Crystal & Symmetry & System & Method & Remark & Result \\
\hline
beta-Ga2O3 & C2/m & N on O's site next to interstitial H, in its lowest form at each charge & DD-r2SCAN & the pair may not be bound; the supercell may bias an open shell's anisotropy; not checked against measurements & slope of the formation energy with tensile biaxial strain in the (001) plane (charge +3, Fermi level at the valence band top) -57 meV/%; slope of the formation energy with tensile strain under uniaxial stress along [100] (charge +3, Fermi level at the valence band top) 59 meV/% \\
bixbyite In2O3 & Ia-3 & iron-on-indium substitution, lowest formation energy configuration for each q & DD-r2SCAN & the supercell may bias an open shell's anisotropy; not checked against measurements & slope of the formation energy with tensile biaxial strain in the (001) plane (charge +2, Fermi level at the valence band top) 96 meV/%; slope of the formation energy with tensile strain under uniaxial stress along [110] (charge +2, Fermi level at the valence band top, minimum over orientations) 7 meV/%; slope of the formation energy with tensile strain under uniaxial stress along [110] (charge +2, Fermi level at the valence band top, maximum over orientations) 59 meV/% \\
A-type La2O3 & - & nitrogen-vacancy pair (N_O–V_O), lowest formation energy configuration for each q & r2SCAN & the supercell may bias an open shell's anisotropy; not checked against measurements & slope of the formation energy with tensile biaxial strain in the (001) plane (charge 0) -123 meV/%; slope of the formation energy with tensile strain under uniaxial stress along [100] (charge 0) -24 meV/% \\
InGaZnO4 & P2/m & lithium-lithium pair (Li_Zn–Li_Zn), cations ordered, energetically most favourable configuration at each charge & DD-r2SCAN & the supercell may bias an open shell's anisotropy; not checked against measurements & slope of the formation energy with tensile biaxial strain in the (001) plane (charge -1, Fermi level at the valence band top) -14 meV/%; slope of the formation energy with tensile strain under uniaxial stress along [100] (charge -1, Fermi level at the valence band top) -6 meV/% \\